Calculated properties

PBEsol at r2SCAN's lattice gives Sn on Ge's site next to interstitial F in zinc-blende SiGe [F-43m] (an ordered alloy, charge +1, C1 but nearly Cs symmetry, local vibrational mode: the 3rd highest of 5 found about its light atoms, mostly of atoms other than the defect's F) (remark: the defect has a further local mode, which wasn't calculated) a harmonic wavenumber (64-site cell, one k-point) of 418 cm-1.
LAK on r2SCAN geometries gives an In atom (bonded to 5 O; to 6 O without the defect; 2.63 Å from the defect) at an O vacancy holding two H (charge +2; as one H on metal and a hydroxyl; the missing O was bonded to 4 In; nearest metals In at 2.1 Å, In at 2.5 Å, In at 2.6 Å, In at 3.1 Å and In at 3.7 Å) in non-crystalline In–Ga–Zn oxide with [In]:[Ga]:[Zn] = 3:1:1 (remark: such values missed their lab check, which had only other elements; a learned potential made the glass) a quadrupole coupling C_Q of ¹¹⁵In of 129 MHz.
r2SCAN on r2SCAN+rVV10 geometries gives the reaction In-O + H2S → In-SH + H-O of one molecule with one In-O bond in vitreous InGaZnO$_4$ (one typical site with d(In–O) = 2.12 Å, CN(attacked In) = 5 O, CN(leaving O) = 4 In, ∠In–O–In = 90°, 99° and 117° to this bond) (remark: not checked against measurements; a learned potential made the glass; other bonds change too; the search is unsure in glasses with a metal) an energy of the molecule beside the bond before it reacts (relative to the free gas and the empty glass) of 3.76 eV.
CCSD(T)//ωB97X-D3(BJ) predicts that gaseous InMe2(nBu) (name: butyldimethylindium) (remark: not checked against measurements) has a vertical ionization energy of 8.59 eV, an adiabatic ionization energy of 7.57 eV, an adiabatic electron affinity of 0.32 eV and an anion vertical detachment energy of 1.02 eV.